{"formula": "cobalt tin arsenide (CoSnAs)", "sg": "P2_1/c, No. 14", "xc": "r²SCAN", "real part of the dielectric constant at a wavelength of 633 nm": 7.9, "Im(ε) at 633 nm": 28}
{"formula": "Mg4Ag5Al intermetallic", "sg": "P4/mmm, No. 123", "xc": "r²SCAN", "interband ε_2 at 3 eV": 5.4, "interband ε_2 at 5 eV": 2.2}